Computed values

formula  space group  system  theory  result
LaAu₂ZnSi₂  P3̄m1, No. 164  -  PBEsol  frequency of the lowest Γ-point optical mode (negative values denote imaginary frequencies) 54.21 cm^-1
PdSi₂  Fm3̄m, No. 225  -  HSE06  frequency of the lowest Γ-point optical mode (negative values denote imaginary frequencies) 250.9 cm^-1
ordered BiTe₀.₅S₀.₅  R3m, No. 160  -  LDA  N(E) within ~0.2 eV of EF 0.434 states/eV per atom; mean Fermi speed 7.174 10⁵ m/s
double perovskite Ba₂ScNbO₆  Fm3̄m, No. 225  P = 8 GPa  GLLB-SC  calculated smallest direct gap 5.417 eV